DFT results

ωB97M-V//ωB97X-D3(BJ) predicts that the gas-phase dissociative ionization e⁻ + SiCl3(iPr-amd) → SiCl2(iPr-amd) + Cl⁺ + 2 e⁻ (iPr-amd: N,N'-diisopropylacetamidinato) (remark: not checked against measurements) has a thermochemical threshold E_th(0 K) of 17.59 eV.